First-principles data

FeCr₃N₈ (P6̄m2, No. 187) was studied in r2SCAN (remark: the magnetic order is undecided), where its max. atomic moment equals 2.48 μ_B, its spontaneous magnetization equals 0.00 T and its lowest energy among non-FM spin configurations, referenced to FM equals -1 meV per magnetic atom.